DFT results

At the HSE06 on r²SCAN+rVV10 geometries level, the antipolar Pbca phase of Hf$_{0.5}$Zr$_{0.5}$O$_2$ with Ca substituted on 3.12% of the cation sites and 1.56% of the O sites vacant for charge compensation (clamped to the polar phase's (001) plane at -2% biaxial strain, in its own lowest orientation, one quasi-random Zr16Hf15CaO63 cell) (remark: not checked against measurements) shows an energy relative to the polar Pca21 film of -43.7 meV per formula unit.
At the LDA level, the nonpolar orthorhombic Pbcn polymorph of HfO$_2$ at an Ti cation fraction of 6.25% (clamped to the polar phase's (001) plane at -2% biaxial strain, in its own lowest orientation, one quasi-random Hf30Ti2O64 cell) (remark: not checked against measurements) shows an energy relative to the polar Pca21 film of 65.6 meV per formula unit.